Computed values

Formula  Space group  System  Theory  Calculated E$_g$ (direct) [eV]
Ba$_3$As$_2$O$_8$  R$\bar{3}$m  fixed Ba$_3$Nb$_2$O$_8$ cell  HSE12s  6.333